First-principles data

[LAK + Landauer transport] Σ = 13 (431)[-111] symmetrical tilt grain boundary decorated with tungsten in face-centred cubic Cu, taking the place of copper atoms, 1.02 solute atoms per square nanometre (remark: the same calculation in r2SCAN missed its lab check on pure metals' clean boundaries; may not be converged): change in specific resistance relative to the clean grain boundary = 0.262 fΩ m², specific resistance = 0.409 fΩ m², mean reflection coefficient for electrons = 32.1 %, Landauer conductance per unit area = 0.7850 ×10¹⁵ S/m²
[PBEsol + Landauer transport] N at the Σ3 (111)[1-10] symmetric tilt grain boundary in bcc W, interstitial occupancy, solute areal density of 2.87×10¹⁴ cm⁻² (remark: the same calculation in r2SCAN missed its lab check on pure metals' clean boundaries; the functionals differ widely on the added resistance; may not be converged): change in specific resistance relative to the clean grain boundary = -0.22 fΩ m², specific resistance = 1.20 fΩ m², mean reflection coefficient for electrons = 52.6 %, Landauer conductance per unit area = 0.4405 ×10¹⁵ S/m²
[r2SCAN + Landauer transport] Ti at the Σ17 (530)[001] symmetric tilt grain boundary in bcc Mo, substituting for Mo, 3.46 solute atoms per nm² (remark: this method missed its lab check on pure metals' clean boundaries; the solute hardly binds there; the solute's site lies off the boundary plane; may not be converged): change in specific resistance relative to the clean grain boundary = 0.177 fΩ m², specific resistance = 1.04 fΩ m², mean reflection coefficient for electrons = 55.4 %, Landauer conductance per unit area = 0.5344 ×10¹⁵ S/m²
[r2SCAN + Landauer transport] Ti substituting for Al at the Σ7 (321)[-111] symmetric tilt grain boundary in CsCl-type RuAl, 3.0 solute atoms per nm² (remark: this method missed its lab check on pure metals' clean boundaries; the solute hardly binds there; the solute's site lies off the boundary plane; may not be converged): change in specific resistance relative to the clean grain boundary = 0.38 fΩ m², specific resistance = 1.50 fΩ m², mean reflection coefficient for electrons = 67.3 %, Landauer conductance per unit area = 0.4477 ×10¹⁵ S/m²